Simulation summary

InGaZnO4 in #10, tin–vacancy defect pair (Sn(Ga)–V(Ga)), Ga and Zn ordered in rows, charge -2, atom: Zn with 5 O at 1.97 to 2.08 Å, 3.1 Å from the defect by r²SCAN ΔSCF (remark: such values missed their lab check, which had only other elements) → Zn 2p binding energy shift with respect to the pristine bulk -1.07 eV, initial-state contribution to the Zn 2p core-level shift relative to the perfect crystal -1.05 eV, final-state term of the Zn 2p CLS (referenced to the defect-free bulk) -0.02 eV